## HfCu2S2Se (C2/m), (1 0 0) surface plane, slab thickness = 9.2 Å
WC results
electron affinity (EA): 3.8 eV